{"compound": "MgIr2ZnGa2", "space_group": "P-3m1, trigonal", "method": "HSE06", "remark": "without LO-TO splitting", "maximum zone-center phonon frequency (no LO-TO splitting) [1/cm]": 318}
{"compound": "Pd2SiGe2", "space_group": "Cm, monoclinic", "method": "PET-OMat-S (machine-learned potential)", "remark": "without LO-TO splitting", "maximum zone-center phonon frequency (no LO-TO splitting) [1/cm]": 353}
{"compound": "YZnAsS", "space_group": "R-3m, rhombohedral", "system": "lattice fixed to that of YZnPS", "method": "r²SCAN+D3(BJ)", "remark": "without LO-TO splitting", "maximum zone-center phonon frequency (no LO-TO splitting) [1/cm]": 303}
{"compound": "BaLa2Cd", "space_group": "P4mm, tetragonal", "method": "PBEsol", "remark": "without LO-TO splitting", "maximum zone-center phonon frequency (no LO-TO splitting) [1/cm]": 106}
{"compound": "Cd2HgZnTe4", "space_group": "P3m1, trigonal", "system": "+2.25% [0001]/[11-20] shear strain", "method": "PET-OMAD-S (machine-learned potential)", "remark": "without LO-TO splitting", "maximum zone-center phonon frequency (no LO-TO splitting) [1/cm]": 179}
{"compound": "LuYTl2Te3S", "space_group": "Pm, monoclinic", "method": "PET-MAD-S 1.6 (machine-learned potential)", "remark": "without LO-TO splitting", "maximum zone-center phonon frequency (no LO-TO splitting) [1/cm]": 228}
{"compound": "Ga3AlAs3Sb", "space_group": "R3m, rhombohedral", "method": "r2SCAN", "remark": "without LO-TO splitting", "maximum zone-center phonon frequency (no LO-TO splitting) [1/cm]": 341}
{"compound": "La2Cu2GeSi", "space_group": "P4mm", "method": "PET-MAD-S 1.6 (machine-learned potential)", "remark": "without LO-TO splitting", "maximum zone-center phonon frequency (no LO-TO splitting) [1/cm]": 223}